Computed values

CsCoScF6 (space group C2/m, monoclinic) by r²SCAN+U => electron density of states mass 22 m_e, effective density of conduction states at 300 K 2.6e+21 per cm³, distance to the next conduction band of its spin 0.44 eV, hole mass 10 m_e, hole density of states mass 16 m_e, effective density of valence states at 300 K 1.6e+21 per cm³
Cs2SiTe2Se (space group C2/m, monoclinic) by r²SCAN+rVV10 => hole mass (along b) 1.1 m_e, hole mass (at 7° from the normal to the ab plane) 1.9 m_e, hole mass (at 7° from a) 6.0 m_e
CaAu3 (space group Pmmn, orthorhombic) by DFT (r2SCAN) => nearest neighbours (Au–Au) 2.93 Å, nearest neighbours (Ca–Au) 2.96 Å
Ba2MnSnSe5 (space group Cmc2_1, orthorhombic) by r²SCAN+rVV10 => formation energy -1.40 eV/atom